EAM (force field) gives Cu (Fm-3m) (+2.4% uniaxial strain along [111], other dimensions held) an energy relative to the unstrained cell of 4.831 meV/atom and a uniaxial stress, positive in tension of 5.311 GPa.

DFT (PBE) gives monoclinic Sc2AlN3 (C2/m, no. 12) (-3% strain applied along the [100] axis) a hole mass (harmonic mean over directions) of 0.416 m_e.

DFT-LDA predicts that hexagonal VTiGe2 (P-6m2, no. 187) has a formation energy of -0.37 eV per atom.

HSE06 hybrid DFT gives tetragonal PbMnSe2 (I4_1/amd, no. 141) (fixed CaMnSe2 cell) a calculated band gap of 0.85 eV.